* amorphous 57.4Ta₂O₅-36.1HfO₂-6.6Nb₂O₅ (mol%): r2SCAN+rVV10 (remark: a learned potential made the glass; this method failed its lab check; its conductivities tend to be low) Allen-Feldman thermal conductivity (100 K) 0.360 W/(m K), Allen-Feldman thermal conductivity (150 K) 0.480 W/(m K), Allen-Feldman thermal conductivity (200 K) 0.566 W/(m K), Allen-Feldman thermal conductivity (250 K) 0.630 W/(m K), Allen-Feldman thermal conductivity (400 K) 0.742 W/(m K), Allen-Feldman thermal conductivity (500 K) 0.780 W/(m K)